[DFT-PBE] α-aluminum(III) oxide (No. 167), neutral V_Al center, O-rich case, periodic cell with 40 atoms: E_f = 4.1 eV
[DFT-PBE] ordered NbS₁.₅Se₀.₅ (No. 156), neutral V_S center (site 3 of 3), 24-atom supercell, elemental reference states (remark: doubtful: it includes the strain energy of another functional's geometry): E_f = 2.2 eV
[PET-OMat-S (machine-learned potential)] kyanite (Al₂SiO₅) (No. 2), neutral V_Si center (site 1 of 2), 32-atom supercell, elemental reference states: E_f = 14.4 eV
[PBE+D3(BJ)] MoTiS₂Se₂ (No. 187), neutral Mo_Ti center, 24-atom supercell, elemental reference states: E_f = 1.5 eV
[PBEsol+D3] bridgmanite (magnesium metasilicate) (No. 62), neutral V_Mg center, 40-atom supercell, elemental reference states (remark: doubtful: it includes the strain energy of another functional's geometry): E_f = 8.9 eV
[PET-OMat-S (machine-learned potential)] In₃YN₄ (No. 221), neutral V_Y center, 32-atom supercell, elemental reference states: E_f = 8.8 eV
[r2SCAN+D3(BJ)] Mo2S3Te (P3m1), neutral S interstitial, 24-atom cell, from the pure elements: E_f = 1.4 eV
[rev-vdW-DF2] tetragonal plumbous oxide, neutral V_O center, O-rich case, periodic cell with 32 atoms: E_f = 3.7 eV
[AM05] Th2N2Se (I4/mmm), neutral Th vacancy, 25-atom cell, from the pure elements (remark: doubtful: it includes the strain energy of another functional's geometry): E_f = 12.0 eV
[MS2] cobaltosic oxide (No. 227), neutral V_Co center (4-fold site), Co-rich case, periodic cell with 28 atoms (remark: doubtful: it includes the strain energy of another functional's geometry): E_f = 4.1 eV
[DFT (LDA)] CaIrO3 (Cmcm), neutral O vacancy (5-fold site), 30-atom cell, from the pure elements (remark: doubtful: it includes the strain energy of another functional's geometry): E_f = 4.0 eV
[rev-vdW-DF2] IrNbTa₂ (No. 225), neutral V_Ir center, 32-atom supercell, elemental reference states (remark: doubtful: it includes the strain energy of another functional's geometry): E_f = 4.7 eV
[DFT-r2SCAN] chalcopyrite CuInSe2 (I-42d), neutral Cu interstitial, 32-atom cell, from the pure elements: E_f = 1.9 eV
[DFT-PBE] ZnCdMgO₃ (No. 156), neutral Liᵢ center, 24-atom supercell, elemental reference states: E_f = 1.4 eV
[DFT-PBE] PtZrSi₂ (No. 31), neutral Pt_Zr center, 32-atom supercell, elemental reference states (remark: doubtful: it includes the strain energy of another functional's geometry): E_f = 2.2 eV
[DFT-PBEsol] ordered Hf₀.₂₅Zr₀.₇₅O₂ (No. 38), neutral V_Zr center (site 1 of 2), 24-atom supercell, elemental reference states: E_f = 16.5 eV
[DFT-r2SCAN] Ni₂Pd₃PtSi₃ (No. 38), neutral Si_Ni center, 36-atom supercell, elemental reference states (remark: doubtful: it includes the strain energy of another functional's geometry): E_f = 2.7 eV
[PET-OMat-S (machine-learned potential)] Pb2CdSn3Te6 (P4/mmm), neutral Te vacancy (next to 4 Cd and 2 Sn), 24-atom cell, from the pure elements: E_f = 1.8 eV
[SevenNet-0 (machine-learned potential)] calcium difluoride (No. 225), neutral Oᵢ center, F-rich case, periodic cell with 48 atoms (remark: doubtful): E_f = 2.9 eV
[DFT-PBE] CaRu2Ge2 (I4/mmm), neutral Ca-on-Ru antisite, 25-atom cell, from the pure elements: E_f = 2.0 eV
[DFT-PBEsol] ordered In₀.₂₅Ga₀.₂₅Al₀.₅N (No. 8), neutral Al_Ga center, 32-atom supercell, elemental reference states: E_f = -1.8 eV
[SevenNet-0 (machine-learned potential)] cotunnite-type calcium dihydride (No. 62), neutral V_H center (11-fold site), Ca-rich case, periodic cell with 24 atoms: E_f = -0.2 eV
[PBEsol+D3(BJ)] β-trigermanium tetranitride (No. 176), neutral V_N center (site 1 of 2), N-rich case, periodic cell with 28 atoms (remark: doubtful: it includes the strain energy of another functional's geometry): E_f = 2.9 eV
[DFT-r2SCAN] Nb₂Ti₃CN₄ (No. 8), neutral V_N center (site 4 of 4), 30-atom supercell, elemental reference states: E_f = 2.6 eV